Computed values

When monoclinic HfFe3Ag2As4 (P21/m, No. 11) is calculated with r²SCAN+rVV10, the density is 8.45 g/cm³, the energy above competing phases is 122 meV/atom, the cohesive energy is 4.20 eV/atom and the states at Fermi level is 0.46 per eV per atom.

When orthorhombic TmCrGe (Amm2, No. 38) is calculated with DFT (r2SCAN) (remark: 4f moments left out), the largest atomic moment is 3.52 μB, the magnetisation is 0.00 T, the size of the spin polarisation at Fermi level is 0.00 % and the lead of parallel spins over the best other order is -326 meV per magnetic atom.

When orthorhombic Sr4NiRuO8 (Cmmm, No. 65) is calculated with the RPA on formation and cohesion (on r²SCAN's orbitals), the cohesive energy by the RPA is 4.90 eV per atom and the formation energy by the RPA is -2.28 eV per atom.

When triclinic Zn3Fe4S9 (P1, No. 1) is calculated with DFT (r2SCAN), the energy of formation is -0.7 eV/atom.